{"formula": "bismuth telluride (Bi2Te3)", "case": "neutral Bi-site vacancy (5-fold site) in a sheet, 30-atom cell, Bi-rich", "xc": "DFT-PBEsol", "energy of formation [eV]": 1.8}